Compound, Case, Theory, Remark, Shift of the vacuum level by the adsorbate (relative to the adsorbate-free surface) [eV]
"silanol-terminated SiO₂ (α-cristobalite, (101) face) with 4.9 single ≡Si–OH sites per nm²", "adsorbed product of the step O-SiH2(NEt2)* + H → O-SiH2* + HNEt2 (earlier: SiH2(NEt2)2 binds at O-H and loses NEt2 as HNEt2), surface coverage 0.61 nm⁻²", r2SCAN on r2SCAN+rVV10 geometries, the product may have lower forms, -0.17